Simulation summary

LAK on r²SCAN geometries gives an O atom (bonded to 4 In; 3.67 Å from the defect) at interstitial H (charge -1; as a hydroxyl; nearest metals Zn at 2.4 Å, Zn at 2.5 Å, In at 2.5 Å, Zn at 2.5 Å and In at 2.9 Å) in amorphous In-Ga-Zn-O (In:Ga:Zn = 5:1:6) (remark: such values missed their lab check; a learned potential made the glass; metals trap two of the electrons, and in HSE06 such forms are almost never as stable as charge +1; includes a lasting rearrangement of the glass) a ¹⁷O C_Q of -1.87 MHz. LAK on r²SCAN geometries predicts that an O atom (bonded to 2 In and 2 Ga; to 1 In and 3 Ga without the defect; 3.93 Å from the defect) at interstitial H (charge +1; as a hydroxyl; nearest metals Ga at 2.3 Å, Zn at 2.4 Å, Ga at 2.8 Å, In at 3.1 Å and Zn at 3.2 Å) in amorphous In-Ga-Zn oxide (In:Ga:Zn = 4:2:3) (remark: such values missed their lab check; a learned potential made the glass) has a ¹⁷O C_Q of -2.86 MHz. r2SCAN predicts that an O atom (bonded to 2 In and 2 Zn at 1.98 to 2.21 Å) (the lower in coupling of 2 such) in amorphous In-Ga-Zn-O (In:Ga:Zn = 3:1:2) (pristine structure from quench run 2) (remark: such values missed their lab check; a learned potential made the glass) has a ¹⁷O C_Q of -1.69 MHz and an EFG asymmetry parameter η of 0.70. LAK on r²SCAN geometries gives an O atom (bonded to 1 In, 1 Ga and 1 Zn; 3.09 Å from the defect) at an O vacancy holding one H (charge -1; as H on metal; the missing O was bonded to 3 Ga; nearest metals Ga at 1.4 Å, Zn at 2.0 Å, Ga at 2.3 Å, Zn at 3.0 Å and Ga at 3.2 Å) in amorphous In-Ga-Zn-O (In:Ga:Zn = 1:2:1) (remark: such values missed their lab check; a learned potential made the glass; metals trap two of the electrons, and in HSE06 such forms are almost never as stable as charge +1) a ¹⁷O C_Q of 4.15 MHz. LAK on r²SCAN geometries gives an O atom (bonded to 2 Ga and 1 Zn at 1.83 to 1.98 Å) (the higher in coupling of 2 such) in amorphous Ga-Zn oxide (Ga:Zn = 2:1) (defect-free, quenched sample 2) (remark: such values missed their lab check; a learned potential made the glass) a ¹⁷O C_Q of 5.09 MHz. r2SCAN gives an O atom (bonded to 1 In and 3 Zn; 3.57 Å from the defect) at interstitial H (charge -1; as a hydroxyl; nearest metals Zn at 2.3 Å, Zn at 2.4 Å, Zn at 2.5 Å, In at 2.5 Å and Zn at 2.7 Å) in amorphous In-Ga-Zn-O (In:Ga:Zn = 2:1:3) (remark: such values missed their lab check; a learned potential made the glass; it may ionize in a larger cell; metals trap two of the electrons, and in HSE06 such forms are almost never as stable as charge +1; includes a lasting rearrangement of the glass) a ¹⁷O C_Q of -3.00 MHz and an EFG asymmetry parameter η of 0.36. r2SCAN gives an O atom (neighbours Ga at 1.82 Å (which has 4 O), Zn at 1.95 Å (4 O), Zn at 1.99 Å (4 O); 2.77 Å from the defect) at an O vacancy (charge +2; the missing O was bonded to 1 In, 2 Ga and 1 Zn; nearest metals Zn at 2.3 Å, In at 2.6 Å, Ga at 2.8 Å, Ga at 2.9 Å and Ga at 3.1 Å) in amorphous In-Ga-Zn oxide (In:Ga:Zn = 1:3:6) (remark: such values missed their lab check; a learned potential made the glass; the sign means little, as η is near 1) a ¹⁷O C_Q of -3.43 MHz and an EFG asymmetry parameter η of 0.95. r2SCAN gives an O atom (bonded to 2 In and 1 Zn; 3.16 Å from the defect) at an O vacancy holding one H (charge -1; as H on metal; the missing O was bonded to 2 In and 2 Ga; nearest metals Ga at 1.8 Å, Ga at 2.3 Å, In at 2.5 Å, Zn at 3.4 Å and In at 3.5 Å) in amorphous InGaZnO4 cooled from the melt at 270 K/ps (remark: such values missed their lab check; a learned potential made the glass; the structure isn't a minimum in HSE06; it may ionize in a larger cell; metals trap two of the electrons, and in HSE06 such forms are almost never as stable as charge +1; includes a lasting rearrangement of the glass) a ¹⁷O C_Q of 5.15 MHz and an EFG asymmetry parameter η of 0.28. LAK on r²SCAN geometries predicts that an O atom (bonded to 2 In and 2 Zn; 2.43 Å from the defect) at an O vacancy (charge +2; the missing O was bonded to 3 In and 2 Zn; nearest metals Zn at 2.2 Å, In at 2.4 Å, In at 2.4 Å, Zn at 2.4 Å and In at 2.6 Å) in amorphous In-Zn oxide (In:Zn = 1:2) (remark: such values missed their lab check; a learned potential made the glass; the sign means little, as η is near 1) has a ¹⁷O C_Q of 1.54 MHz. r2SCAN gives an O atom (bonded to 3 In at 2.01 to 2.17 Å) in amorphous In-Ga-Zn-O (In:Ga:Zn = 10:1:1) (pristine structure from quench run 3) (remark: such values missed their lab check; a learned potential made the glass) a ¹⁷O C_Q of 5.40 MHz and an EFG asymmetry parameter η of 0.62. HSE06 on r²SCAN geometries gives an O atom (of a hydroxyl; neighbours Zn at 1.96 Å (which has 4 O), In at 2.20 Å (6 O), In at 2.63 Å (6 O); H at 0.997 Å; 1.0 Å from the defect) at interstitial H (charge +1; as a hydroxyl; nearest metals Zn at 2.4 Å, In at 2.5 Å, In at 2.8 Å, In at 3.0 Å and In at 3.1 Å) in amorphous In-Ga-Zn oxide (In:Ga:Zn = 5:1:3) (remark: such values missed their lab check; a learned potential made the glass; the sign means little, as η is near 1) a ¹⁷O C_Q of 5.06 MHz and an EFG asymmetry parameter η of 0.72. r²SCAN with semicore states gives an O atom (bonded to 1 In and 3 Zn at 1.91 to 2.11 Å) in amorphous In-Zn oxide (In:Zn = 1:3) (defect-free, quenched sample 3) (remark: such values missed their lab check; a learned potential made the glass) a ¹⁷O C_Q of 2.24 MHz. r2SCAN predicts that an O atom (bonded to 2 Ga and 1 Zn; to 1 In, 2 Ga and 1 Zn without the defect; 3.46 Å from the defect) at interstitial H (charge -1; as a hydroxyl; nearest metals Zn at 2.5 Å, Ga at 2.5 Å, Ga at 2.6 Å, Ga at 2.8 Å and Ga at 3.2 Å) in amorphous In-Ga-Zn-O (In:Ga:Zn = 2:3:1) (remark: such values missed their lab check; a learned potential made the glass; metals trap two of the electrons, and in HSE06 such forms are almost never as stable as charge +1) has a ¹⁷O C_Q of 4.56 MHz and an EFG asymmetry parameter η of 0.07. LAK on r²SCAN geometries gives an O atom (bonded to 3 In; 2.79 Å from the defect) at interstitial H (charge -1; as a hydroxyl; nearest metals In at 2.6 Å, In at 2.7 Å, In at 2.7 Å, In at 3.2 Å and In at 3.2 Å) in amorphous In2O3 (remark: such values missed their lab check; a learned potential made the glass; it may ionize in a larger cell; metals trap two of the electrons, and in HSE06 such forms are almost never as stable as charge +1; includes a lasting rearrangement of the glass) a ¹⁷O C_Q of 3.93 MHz. r²SCAN with semicore states gives an O atom (bonded to 1 In and 2 Ga at 1.83 to 2.23 Å) in amorphous In-Ga-O with In:Ga = 1:1 (pristine structure from quench run 2) (remark: such values missed their lab check; a learned potential made the glass) a ¹⁷O C_Q of 6.56 MHz. LAK on r²SCAN geometries gives an O atom (bonded to 3 In and 1 Zn at 2.02 to 2.61 Å) in amorphous In-Ga-Zn-O (In:Ga:Zn = 3:1:1) (pristine structure from quench run 4) (remark: such values missed their lab check; a learned potential made the glass) a ¹⁷O C_Q of 2.95 MHz.